DFT results

* C$_{6}$Cl$_{2}$N$_{4}$S$_{2}$ (P2$_{1}$/c), pressure: 4 GPa: HSE06+D3 largest S–ligand distance in the first coordination shell 1.580 Å, volume strain ε$_{V}$ -18.06 %